Calculated properties

Ni5Cu in P-6m2, +1.5% biaxial strain in the (0001) plane, other dimensions held
functional: DFT-LDA
calculated band gap Eg: 0.00 eV

ZrAu3 in Pmmn
functional: vdW-DF2
mean atomic volume: 20.6 A^3/atom

Ti8W in I4/mmm
functional: DFT (PBEsol)
frequency of the lowest Γ-point optical mode (negative values denote imaginary frequencies): -93.88 cm^-1

CoB2O4 in C2/c, +−+− spin arrangement
functional: PBEsol+U
remark: doubtful: the cells may be in different spin or electronic states, so their differences needn't come from the stated change
energy relative to the state initialized with parallel spins: -228.5 meV per Co atom

HfZrIr2Co2In2 in P-4m2, (001) plane strained biaxially by -2.4%, remaining dimensions unchanged
functional: DFT (PBEsol)
direction-averaged in-plane stress σip (positive for tension): -10.81 GPa

AgS2TaO7 in Cmcm, +1.6% biaxial strain in the (100) plane
functional: rev-vdW-DF2
remark: doubtful
electron effective mass m*: 2.29 m₀

alpha′-Ag3In in Pm-3m
functional: DFT (PBEsol)
B0: 104 GPa

Ba5SrTi4O14 in Amm2
functional: PBEsol+U
electron effective mass m*: 0.67 m₀